First-principles data

Formula & Symmetry & System & Functional & Remark & E$_{f}$ [eV] \\
\hline
BaNbNiAs$_{2}$ & No. 119 & neutral Ni self-interstitial (Ni$_{i}$), 25-atom cell, from the pure elements & DFT-HSE06 & doubtful: it includes the strain energy of another functional's geometry & -0.32 \\
La$_{2}$Ag$_{4}$InGa$_{3}$ & No. 115 & neutral vacant La site (Va$_{La}$), 30-atom cell, from the pure elements & PET-OMat-S (machine-learned potential) & - & 3.17 \\
ZrTiTa2N4 & Pmm2 & neutral Ta-on-Ti antisite, 32-atom cell, from the pure elements & MS-PBEl & doubtful: it includes the strain energy of another functional's geometry & 1.37 \\
Mo$_{2}$CoAl$_{9}$ & No. 1 & neutral Co antisite on the Al site (Co$_{Al}$) (site 1 of 5), 36-atom cell, from the pure elements & DFT-r2SCAN & - & 0.09 \\
Cd$_{2}$SnS$_{2}$Se & No. 156 & neutral Se antisite on the S site (Se$_{S}$) (next to 6 Cd), 24-atom cell, from the pure elements & DFT-HSE06 & doubtful: it includes the strain energy of another functional's geometry & -0.02 \\
InGeGaTe$_{3}$ & No. 156 & neutral Te self-interstitial (Te$_{i}$), 24-atom cell, from the pure elements & MS0 & doubtful: it includes the strain energy of another functional's geometry & 2.56 \\
Y$_{5}$AgCu$_{2}$ & No. 140 & neutral Cu self-interstitial (Cu$_{i}$), 32-atom cell, from the pure elements & SevenNet-l3i5 (machine-learned potential) & - & 0.12 \\
La12Y3In & P4/mmm & neutral La vacancy (site 1 of 5), 32-atom cell, from the pure elements & r²SCAN+D3(BJ) & doubtful: the cells may differ in a second way, such as a distortion that only some of them made, so their differences needn't come from the stated change & 1.16 \\
ordered SrMg$_{0.25}$Zn$_{0.75}$ & No. 25 & neutral Mg antisite on the Sr site (Mg$_{Sr}$) (next to 7 Zn), 32-atom cell, from the pure elements & vdW-DF2 & doubtful: it includes the strain energy of another functional's geometry & 0.68 \\
Ti$_{2}$WCu & No. 123 & neutral W antisite on the Ti site (W$_{Ti}$), 32-atom cell, from the pure elements & DFT-HSE06 & doubtful: it includes the strain energy of another functional's geometry & 0.53 \\
Co3In7 & Im-3m & neutral In vacancy (7-fold site), 40-atom cell, In-rich & r²SCAN+rVV10 & - & 1.09 \\
InAl5P3Sb3 & P3m1 & neutral Sb vacancy (site 1 of 3), 48-atom cell, from the pure elements & DFT-r2SCAN & doubtful & 1.30 \\